{"formula": "PtS2Cl2", "sg": "C2/m", "case": "+1.6% uniaxial strain along [010]", "xc": "HSE06+D3", "longest distance from S to its first shell of neighbours [Å]": 2.061, "mean transverse strain [%]": -0.426}
{"formula": "InGaS2Se", "sg": "Cmc21", "case": "-0.75% uniaxial strain along [010]", "xc": "r2SCAN+D3(BJ)", "longest distance from S to its first shell of neighbours [Å]": 2.709, "mean transverse strain [%]": 0.088}
{"formula": "SbS2", "sg": "No. 12", "case": "biaxial ε∥ = +1%, (001) plane", "xc": "r2SCAN+D3(BJ)", "longest distance from S to its first shell of neighbours [Å]": 2.732, "strain normal to the (001) plane [%]": -0.473}
{"formula": "AgBi3S6", "sg": "P-1", "xc": "r²SCAN", "longest distance from S to its first shell of neighbours [Å]": 3.052}
{"formula": "dicopper tin trisulfide (Cu2SnS3)", "sg": "No. 44", "case": "biaxial ε∥ = -1%, (001) plane", "xc": "r²SCAN", "longest distance from S to its first shell of neighbours [Å]": 2.508, "strain normal to the (001) plane [%]": 1.251}
{"formula": "Sr2HfS4", "sg": "Pbam", "case": "-1% uniaxial strain along [010]", "xc": "r²SCAN", "longest distance from S to its first shell of neighbours [Å]": 2.640, "mean transverse strain [%]": 0.311}
{"formula": "antimony sulfobromide (SbSBr)", "sg": "No. 12", "case": "external pressure of 4 GPa", "xc": "HSE06+D3", "longest distance from S to its first shell of neighbours [Å]": 2.591, "change in volume [%]": -14.69}
{"formula": "BaLaAgS3", "sg": "No. 63", "xc": "HSE", "longest distance from S to its first shell of neighbours [Å]": 3.138}
{"formula": "orthorhombic silicon disulfide", "case": "-2.25% strain applied along the [010] axis", "xc": "r2SCAN+D3(BJ)", "longest distance from S to its first shell of neighbours [Å]": 2.129}
{"formula": "Tl2Au2Se3S", "sg": "No. 38", "case": "-1.2% strain applied along the [010] axis", "xc": "r²SCAN", "longest distance from S to its first shell of neighbours [Å]": 2.395, "mean transverse strain [%]": 0.316}
{"formula": "Cu2Sc2STe3", "sg": "No. 5", "case": "biaxial ε∥ = +1%, (100) plane", "xc": "r²SCAN", "longest distance from S to its first shell of neighbours [Å]": 2.438, "strain normal to the (100) plane [%]": -0.783}
{"formula": "GaAlS2Se", "sg": "No. 8", "case": "+2.4% strain applied along the [010] axis", "xc": "r²SCAN", "longest distance from S to its first shell of neighbours [Å]": 2.331, "mean transverse strain [%]": -0.491}